Computed values

Calculations on SrNiCuSi in P63mc (+1.6% uniaxial strain along [11-20]) with GGA-PBEsol yield a density of states within about 0.2 eV of the Fermi level of 0.455 states/eV per atom, an energy relative to the unstrained cell of 2.020 meV/atom and a uniaxial stress, positive in tension of 2.347 GPa.

With SevenNet-l3i5 (machine-learned potential), we obtain for HfNb3Pt8 in No. 71 a formation energy of -0.81 eV per atom.

With r2SCAN-L, we obtain for PrFeSi in P4/nmm a density of states within about 0.2 eV of the Fermi level of 0.928 states/eV per atom.

With r2SCAN+rVV10, we obtain for boron nitride in No. 42 (+3% shear strain between [100] and [010]) a mean electron effective mass of 0.45 electron masses.

With PET-OMat-S (machine-learned potential), we obtain for Ga5AlAs4Sb2 in No. 156 an elastic constant C44 of 27.15 GPa, a Poisson's ratio (Hill average) of 0.248, a Vickers hardness (empirical estimate) of 4.907 GPa, a longitudinal speed of sound in a polycrystal of 4.440 km/s, a transverse speed of sound in a polycrystal of 2.569 km/s and an elastic Debye temperature of 287.2 K.

With GGA-PBEsol, we obtain for MgZrAu in P4/nmm a bulk modulus of 75 GPa.

Calculations on In4NPAs2 in No. 156 (at 4 GPa) with r2SCAN+D3(BJ) yield a density of states within about 0.2 eV of the Fermi level of 0.076 states/eV per atom.

Calculations on Sn3Ge3Se5Te in No. 99 (+1.6% biaxial strain in the (001) plane, other dimensions held) with GW (G₀W₀@r2SCAN) yield a calculated smallest direct gap of 0.624 eV.

With HSE, we obtain for Nb2MoReTe8 in No. 156 (remark: doubtful: it includes the strain energy of another functional's geometry) a formation energy of -0.33 eV per atom.

With r²SCAN, we obtain for Lu2Si2Se7 in No. 12 an elastic Debye temperature of 237.6 K.

Calculations on CaLa2RhO6 in No. 148 (-1.5% biaxial strain in the (0001) plane) with r²SCAN yield a net magnetic moment of 0.10 μB per atom.

Calculations on Ba2Ni3O8 in No. 12 with HSE yield a density of 5.705 g/cm³, a mean distance to the nearest neighbour of 1.952 Å, a lattice constant a of 12.23 Å, a lattice constant b of 5.824 Å, a lattice constant c of 4.999 Å and a β of the conventional cell of 109.0 °.

With PBE0, we obtain for RbCrSnSe4 in P1 (P1 order with 56% unlike pairs) a largest spin moment on one atom of 3.158 μB.

With HSE06+D3(BJ), we obtain for C56H62Sn2 in P-1 a calculated smallest direct gap of 1.845 eV.

With r²SCAN, we obtain for Ta5Mn4Ni in P4/mmm (at 8 GPa) a change in volume of -3.005 %.

With revTPSS, we obtain for InSbSe2 in No. 123 (remark: doubtful: it includes the strain energy of another functional's geometry) a formation energy of -0.25 eV per atom.